Simulation summary

amorphous In-Ga-Zn oxide (In:Ga:Zn = 3:2:1), In atom (bonded to 5 O; 3.49 Å from the defect) at interstitial H (charge +1; as a hydroxyl; nearest metals Ga at 2.4 Å, Ga at 2.7 Å, In at 2.8 Å, Ga at 3.1 Å and Ga at 3.4 Å) by DFT-r2SCAN (remark: such values missed their lab check, which had only other elements; a learned potential made the glass) -> C_Q(¹¹⁵In) 232 MHz, electric field gradient asymmetry parameter 0.37
In-Ga-Zn oxide (amorphous, 2:2:1 metal atomic ratio), In atom (neighbours O at 2.02, 2.09, 2.21, 2.30, 2.32 and 2.34 Å; nearest metal Ga at 3.04 Å; 2.71 Å from the defect) at interstitial H (charge +1; as a hydroxyl; nearest metals In at 2.3 Å, In at 2.6 Å, In at 2.7 Å, In at 2.7 Å and Ga at 3.0 Å) by DFT-r2SCAN (remark: such values missed their lab check, which had only other elements; a learned potential made the glass; includes a lasting rearrangement of the glass) -> C_Q(¹¹⁵In) -366 MHz, electric field gradient asymmetry parameter 0.34
amorphous In2O3, In atom (bonded to 5 O; 2.81 Å from the defect) at interstitial H (charge -1; as H on metal; nearest metals In at 1.9 Å, In at 2.0 Å, In at 2.8 Å, In at 2.8 Å and In at 3.3 Å) by HSE06 on r2SCAN geometries (remark: such values missed their lab check, which had only other elements; a learned potential made the glass; usually not the lowest form at this charge; the sign means little, as η is near 1) -> C_Q(¹¹⁵In) -202 MHz
In-Zn-O in the amorphous phase (In:Zn at. ratio 1:1), In atom (bonded to 6 O at 2.02 to 2.41 Å), quenched, defect-free, sample ID 4 by HSE06 on r2SCAN geometries (remark: such values missed their lab check, which had only other elements; a learned potential made the glass) -> C_Q(¹¹⁵In) -357 MHz
In-Ga-Zn oxide (amorphous, 2:1:3 metal atomic ratio), In atom (bonded to 6 O; to 5 O without the defect; 2.33 Å from the defect) at an O vacancy (charge +2; the missing O was bonded to 2 In, 1 Ga and 1 Zn; nearest metals In at 2.2 Å, Ga at 2.3 Å, In at 2.3 Å, Zn at 2.9 Å and Zn at 3.4 Å) by DFT-r2SCAN (remark: such values missed their lab check, which had only other elements; a learned potential made the glass; includes a lasting rearrangement of the glass) -> C_Q(¹¹⁵In) 192 MHz, electric field gradient asymmetry parameter 0.52
In-Ga-Zn oxide (amorphous, 5:1:6 metal atomic ratio), In atom (bonded to 5 O; 3.77 Å from the defect) at interstitial H (charge -1; as H on metal; nearest metals In at 2.1 Å, In at 2.2 Å, In at 2.2 Å, In at 2.9 Å and Zn at 2.9 Å) by HSE06 on r2SCAN geometries (remark: such values missed their lab check, which had only other elements; a learned potential made the glass; usually not the lowest form at this charge) -> C_Q(¹¹⁵In) 202 MHz
In-Ga-Zn oxide (amorphous, 3:1:2 metal atomic ratio), In atom (bonded to 6 O; 3.72 Å from the defect) at interstitial H (charge +1; as a hydroxyl; nearest metals Ga at 2.4 Å, In at 2.6 Å, In at 2.6 Å, Zn at 2.7 Å and In at 2.8 Å) by LAK on r2SCAN geometries (remark: such values missed their lab check, which had only other elements; a learned potential made the glass) -> C_Q(¹¹⁵In) 259 MHz
In-Ga-Zn oxide (amorphous, 4:1:1 metal atomic ratio), In atom (bonded to 6 O; 3.64 Å from the defect) at an O vacancy holding one H (charge +1; as H on metal; the missing O was bonded to 3 In and 1 Zn; nearest metals Zn at 1.9 Å, In at 2.1 Å, In at 2.2 Å, In at 2.4 Å and In at 3.6 Å) by DFT-r2SCAN (remark: such values missed their lab check, which had only other elements; a learned potential made the glass; the sign means little, as η is near 1) -> C_Q(¹¹⁵In) 115 MHz, electric field gradient asymmetry parameter 0.90
InGaZnO4 (amorphous, low density, 5.24 g/cm³), In atom (bonded to 5 O; 3.95 Å from the defect) at interstitial H (charge -1; as a hydroxyl; nearest metals Ga at 2.4 Å, Zn at 2.8 Å, In at 2.9 Å, Ga at 3.0 Å and Ga at 3.2 Å) by HSE06 on r2SCAN geometries (remark: such values missed their lab check, which had only other elements; a learned potential made the glass; it may ionize in a larger cell; metals trap two of the electrons, and in HSE06 such forms are almost never as stable as charge +1; includes a lasting rearrangement of the glass) -> C_Q(¹¹⁵In) -242 MHz
In-Ga-Zn oxide (amorphous, 5:1:3 metal atomic ratio), In atom (bonded to 5 O; 3.00 Å from the defect) at interstitial H (charge -1; as a hydroxyl; nearest metals Zn at 2.7 Å, In at 2.8 Å, In at 2.8 Å, In at 2.8 Å and Zn at 2.9 Å) by LAK on r2SCAN geometries (remark: such values missed their lab check, which had only other elements; a learned potential made the glass; it may ionize in a larger cell; metals trap two of the electrons, and in HSE06 such forms are almost never as stable as charge +1; includes a lasting rearrangement of the glass) -> C_Q(¹¹⁵In) -158 MHz
amorphous In-Zn oxide (In:Zn = 5:1), In atom (bonded to 5 O at 2.12 to 2.28 Å), defect-free, quenched sample 1 by LAK on r2SCAN geometries (remark: such values missed their lab check, which had only other elements; a learned potential made the glass; the sign means little, as η is near 1) -> C_Q(¹¹⁵In) -182 MHz
In-Ga-Zn oxide (amorphous, 4:2:3 metal atomic ratio), In atom (bonded to 6 O at 2.11 to 2.36 Å), quenched, defect-free, sample ID 1 by r2SCAN with semicore states (remark: such values missed their lab check, which had only other elements; a learned potential made the glass) -> C_Q(¹¹⁵In) -228 MHz
amorphous In-Ga-Zn oxide (In:Ga:Zn = 2:1:1), In atom (bonded to 5 O; to 6 O without the defect; 3.84 Å from the defect) at an O vacancy holding one H (charge -1; as H on metal; the missing O was bonded to 2 In and 1 Ga; nearest metals Ga at 1.5 Å, In at 1.7 Å, In at 2.3 Å, Ga at 3.8 Å and In at 3.9 Å) by LAK on r2SCAN geometries (remark: such values missed their lab check, which had only other elements; a learned potential made the glass; metals trap two of the electrons, and in HSE06 such forms are almost never as stable as charge +1) -> C_Q(¹¹⁵In) 268 MHz
In-Ga-Zn oxide (amorphous, 3:1:1 metal atomic ratio), In atom (bonded to 6 O at 2.10 to 2.61 Å), quenched, defect-free, sample ID 3 by HSE06 on r2SCAN geometries (remark: such values missed their lab check, which had only other elements; a learned potential made the glass; the sign means little, as η is near 1) -> C_Q(¹¹⁵In) 151 MHz
In-Ga-Zn oxide (amorphous, 1:2:1 metal atomic ratio), In atom (with a share of the trapped electrons; neighbours O at 2.10, 2.16, 2.28 and 2.45 Å; nearest metal Ga at 2.55 Å; 4.36 Å from the defect) at an O vacancy holding one H (charge -1; as H on metal; the missing O was bonded to 1 In, 1 Ga and 1 Zn; nearest metals In at 2.0 Å, Zn at 2.1 Å, Ga at 2.6 Å, Ga at 3.2 Å and Zn at 3.5 Å) by HSE06 on r2SCAN geometries (remark: such values missed their lab check, which had only other elements; a learned potential made the glass; metals trap two of the electrons, and in HSE06 such forms are almost never as stable as charge +1; includes a lasting rearrangement of the glass) -> C_Q(¹¹⁵In) -398 MHz, electric field gradient asymmetry parameter 0.53
In-Ga-O in the amorphous phase (In:Ga at. ratio 3:1), In atom (bonded to 5 O; 3.71 Å from the defect) at an O vacancy holding one H (charge +1; as H on metal; the missing O was bonded to 3 In; nearest metals In at 2.0 Å, In at 2.1 Å, In at 2.2 Å, In at 3.7 Å and In at 3.7 Å) by DFT-r2SCAN (remark: such values missed their lab check, which had only other elements; a learned potential made the glass) -> C_Q(¹¹⁵In) 146 MHz, electric field gradient asymmetry parameter 0.60
amorphous In-Ga oxide (In:Ga = 2:1), In atom (bonded to 5 O at 2.08 to 2.27 Å), defect-free, quenched sample 1 by DFT-r2SCAN (remark: such values missed their lab check, which had only other elements; a learned potential made the glass) -> C_Q(¹¹⁵In) 196 MHz, electric field gradient asymmetry parameter 0.72
In-Ga-Zn oxide (amorphous, 10:1:1 metal atomic ratio), In atom (bonded to 6 O; 2.50 Å from the defect) at an O vacancy holding two H (charge +2; as one H on metal and a hydroxyl; the missing O was bonded to 4 In; nearest metals In at 2.1 Å, In at 2.2 Å, In at 2.3 Å, In at 2.3 Å and In at 3.4 Å) by LAK on r2SCAN geometries (remark: such values missed their lab check, which had only other elements; a learned potential made the glass) -> C_Q(¹¹⁵In) -216 MHz
In-Ga-Zn oxide (amorphous, 1:1:2 metal atomic ratio), In atom (neighbours O at 2.06, 2.10, 2.31 and 2.32 Å; H at 1.72 Å; nearest metal Zn at 3.08 Å; 1.72 Å from the defect) at an O vacancy holding one H (charge +1; as H on metal; the missing O was bonded to 2 In and 2 Zn; nearest metals In at 1.9 Å, Zn at 2.5 Å, In at 2.6 Å, Zn at 3.0 Å and Zn at 3.4 Å) by DFT-r2SCAN (remark: such values missed their lab check, which had only other elements; a learned potential made the glass; the sign means little, as η is near 1) -> C_Q(¹¹⁵In) -376 MHz, electric field gradient asymmetry parameter 0.90
In-Zn-O in the amorphous phase (In:Zn at. ratio 1:2), In atom (bonded to 5 O; to 6 O without the defect; 2.38 Å from the defect) at an O vacancy (charge +2; the missing O was bonded to 1 In and 3 Zn; nearest metals Zn at 2.0 Å, Zn at 2.2 Å, In at 2.4 Å, Zn at 2.7 Å and Zn at 3.3 Å) by DFT-r2SCAN (remark: such values missed their lab check, which had only other elements; a learned potential made the glass; includes a lasting rearrangement of the glass) -> C_Q(¹¹⁵In) 289 MHz, electric field gradient asymmetry parameter 0.68
In-Ga-Zn oxide (amorphous, 2:1:2 metal atomic ratio), In atom (bonded to 5 O; to 6 O without the defect; 3.61 Å from the defect) at an O vacancy (charge +2; the missing O was bonded to 2 In and 2 Zn; nearest metals Zn at 1.8 Å, In at 2.3 Å, Zn at 2.9 Å, In at 2.9 Å and Zn at 3.2 Å) by DFT-r2SCAN (remark: such values missed their lab check, which had only other elements; a learned potential made the glass) -> C_Q(¹¹⁵In) -233 MHz, electric field gradient asymmetry parameter 0.49
In-Ga-Zn oxide (amorphous, 2:3:1 metal atomic ratio), In atom (with a share of the trapped electrons; neighbours O at 2.13, 2.19, 2.21 and 2.34 Å; nearest metal Ga at 2.72 Å; 2.93 Å from the defect) at interstitial H (charge -1; as a hydroxyl; nearest metals Zn at 2.4 Å, In at 2.5 Å, In at 2.5 Å, In at 2.6 Å and In at 2.9 Å) by HSE06 on r2SCAN geometries (remark: such values missed their lab check, which had only other elements; a learned potential made the glass; metals trap two of the electrons, and in HSE06 such forms are almost never as stable as charge +1; includes a lasting rearrangement of the glass) -> C_Q(¹¹⁵In) 246 MHz, electric field gradient asymmetry parameter 0.56
In-Ga-Zn oxide (amorphous, 1:1:4 metal atomic ratio), In atom (bonded to 5 O at 2.06 to 2.38 Å), quenched, defect-free, sample ID 1 by LAK on r2SCAN geometries (remark: such values missed their lab check, which had only other elements; a learned potential made the glass) -> C_Q(¹¹⁵In) 155 MHz
In-Ga-O in the amorphous phase (In:Ga at. ratio 1:1), In atom (bonded to 5 O; 3.51 Å from the defect) at interstitial H (charge -1; as H on metal; nearest metals In at 1.7 Å, In at 2.0 Å, Ga at 3.2 Å, Ga at 3.5 Å and In at 3.5 Å) by LAK on r2SCAN geometries (remark: such values missed their lab check, which had only other elements; a learned potential made the glass; usually not the lowest form at this charge; includes a lasting rearrangement of the glass) -> C_Q(¹¹⁵In) 241 MHz
In-Zn-O in the amorphous phase (In:Zn at. ratio 1:3), In atom (bonded to 5 O; to 6 O without the defect; 2.10 Å from the defect) at an O vacancy (charge +2; the missing O was bonded to 2 In and 2 Zn; nearest metals In at 2.1 Å, Zn at 2.6 Å, Zn at 2.6 Å, In at 2.7 Å and Zn at 3.2 Å) by HSE06 on r2SCAN geometries (remark: such values missed their lab check, which had only other elements; a learned potential made the glass; includes a lasting rearrangement of the glass) -> C_Q(¹¹⁵In) -291 MHz